{"compound": "RhSi thermal ALD with sequential [RhCl(CO)2]2 and SiH4 pulses on Si-terminated RhSi(011) (MnP-type cell with b < a < c)", "system": "doses: 10 Pa for 2 s then 100 Pa for 10 s, with 5 s purges", "method": "a mean-field microkinetic model on rev-vdW-DF2 (worse than guessing on published processes)", "remark": "this model missed its lab check; growth from the precursor alone may be false; the model has no sink for the precursor's carbon, so any that stays limits growth; some by-products' volatility is assumed; saturation is unsure, as dense layers rebuild the surface; unlimited, CVD-like growth from an endless supply of gas; the amount may depend on the film's assumed reach; the deposit may be partly another silicide or the metal", "net growth per cycle (GPC) of Rh at 400 °C [atoms/nm²]": 41, "net growth per cycle (GPC) of Si at 400 °C [atoms/nm²]": 54}
{"compound": "thermal ALD of Rh on Rh(100) from Rh(hfac)(CO)2, then H2O", "system": "doses: 10 Pa for 2 s then 100 Pa for 10 s, with 5 s purges, hfac: hexafluoroacetylacetonate", "method": "a mean-field microkinetic model on RPBE//rev-vdW-DF2 (worse than guessing on published processes)", "remark": "this model missed its lab check; the model has no sink for the precursor's carbon, so any that stays limits growth; saturation is unsure, as dense layers rebuild the surface; self-limited growth", "net growth per cycle (GPC) of Rh at 300 °C [atoms/nm²]": 1.4, "net growth per cycle (GPC) of Rh at 400 °C [atoms/nm²]": 1.6}
{"compound": "thermal ALD of RhAl on Al/Rh-terminated RhAl(110) from Rh(C2H4)2Cp, then AlH3(N(CH3)3)", "system": "doses: 10 Pa for 2 s then 100 Pa for 10 s, with 5 s purges", "method": "a mean-field microkinetic model on optB88-vdW//rev-vdW-DF2 (worse than guessing on published processes)", "remark": "this model missed its lab check; the model has no sink for the precursor's carbon, so any that stays limits growth; the cycles deposit an excess of the co-reactant's metal, with solid C favoured; the co-reactant alone keeps depositing its own metal", "net growth per cycle (GPC) of Rh at 100 °C [atoms/nm²]": 0.0090, "net growth per cycle (GPC) of Rh at 200 °C [atoms/nm²]": 0.051}